Computed values

crystal, symmetry, functional, remark, result
barium silver plutonium oxide (Ba3Ag2PuO9), "P-3m1, trigonal", r2SCAN, -, number of electrons in occupied 4d states per Ag atom 9.2; Ag 4d-band center vs. E_F (occupied states) -4.17 eV; number of electrons in occupied 5p states per Ba atom 5.9; Ba 5p-band center vs. E_F (occupied states) -11.86 eV; number of electrons in occupied 6d states per Pu atom 1.7; Pu 6d-band center vs. E_F (occupied states) -4.56 eV
Na2AuSb2, C2/m, r2SCAN+rVV10, -, Au 5d partial density of states at the Fermi level per eV per Au atom 0.14; Sb 5s partial density of states at the Fermi level per eV per Sb atom 0.020; Sb 5p partial density of states at the Fermi level per eV per Sb atom 0.56
InGaBr2, P21/m, r2SCAN+rVV10, -, Ga–Br nearest-neighbor distance 2.74 angstrom; In–Br nearest-neighbor distance 3.04 angstrom
Ca2CuAu3Al4, P-4m2, r2SCAN, -, ε_2 at 0.5 eV excluding the intraband (Drude) term 114; ε_2 at 0.75 eV excluding the intraband (Drude) term 70; ε_2 at 1 eV excluding the intraband (Drude) term 35; ε_2 at 1.25 eV excluding the intraband (Drude) term 22; ε_2 at 1.5 eV excluding the intraband (Drude) term 17; ε_2 at 2 eV excluding the intraband (Drude) term 12
barium plutonium oxide (Ba6PuO8), "Fm-3m, cubic", r2SCAN+U, -, mean atomic volume 22 Å3/atom
Ba3In2Al, P21/c, r2SCAN, -, avg. Bader charge (Ba) 1.08 e; avg. Bader charge (In) -1.23 e; avg. Bader charge (Al) -0.77 e
FeNiPt, C2, r2SCAN, -, "plasma energy 5.16 eV; √⟨v_F²⟩ 4.56 ×10⁵ m/s; λ × ρ_0 11.1 ×10⁻¹⁶ Ω m²; minimum plasma energy ħω_p 4.99 eV; ω_p,max 5.26 eV; resistivity–mean free path product along the best axis 10.0 ×10⁻¹⁶ Ω m²"
La3Rh2In3, C2/m, r2SCAN, "metallic, and in good metals electrons carry most of the heat", electronic part of the thermal conductivity at room temperature derived from the electrical resistivity via the W–F law 11 W/m·K; K/μ 2.05; longitudinal sound velocity 3.74 km/s; transverse wave speed c_T 2.03 km/s; mean acoustic wave velocity 2.27 km/s; Debye temperature 228 K; lower limit of lattice thermal conductivity 0.49 W/m·K
Ca-Y-Pt compound CaYPt, "Pnma, orthorhombic", r2SCAN, -, calculated energy band gap 0.0 eV
Na2Ba(SeO3)2, P-1, r2SCAN, -, Se–O nearest-neighbor distance 1.70 angstrom; Na–O nearest-neighbor distance 2.30 angstrom; Ba–O nearest-neighbor distance 2.69 angstrom
Hf-Mo-Ru compound Hf2MoRu, "P4/mmm, tetragonal", r2SCAN, -, ε_2 at 3 eV excluding the intraband (Drude) term 18; ε_2 at 5 eV excluding the intraband (Drude) term 11
Pt-Ag-Au compound PtAg3Au4, "I4/mmm, tetragonal", r2SCAN, -, avg. Bader charge (Pt) -0.21 e; avg. Bader charge (Ag) 0.26 e; avg. Bader charge (Au) -0.14 e